Computed values

Within HSE, O vacancy in Mg2V2O7 (P-1) (site 2i at 0.32 0.26 0.23) (remark: further charges may be stable) is found to have a ZPL for capture of a valence-band hole (initial charge state +1) of 2.44 eV, a reorganization energy for hole capture by the q = +1 defect of 1.50 eV, a mean phonon energy of the q → q + 1 hole-capture transition with q = +1 of 86 meV, a Huang–Rhys factor (lower bound) for hole capture in the +1 charge state of 17.4, a luminescence peak if a centre of charge +1 captures a hole radiatively of 0.94 eV and a FWHM at room temperature of the luminescence from hole capture by a centre of charge +1 of 0.88 eV. Within r2SCAN+rVV10 with HSE06 band edges, a missing Se atom in ordered MgTe₀.₅Se₀.₅ (I-42d) (remark: further charges may be stable) is found to have an E_ZPL (electron capture, initial charge +2) of 1.69 eV, a Franck-Condon shift d_FC for capture of an electron by a center of charge +2 of 1.00 eV, an avg. phonon energy (e⁻ capture at q = +2) of 14 meV, a S (Huang–Rhys, lower bound) for e⁻ capture at q = +2 of 69.3, a classical barrier for electron capture by multiphonon emission at a center of charge +2 of 0.12 eV and a photoluminescence peak energy for radiative recombination of a conduction-band electron with the defect in charge state +2 of 0.69 eV.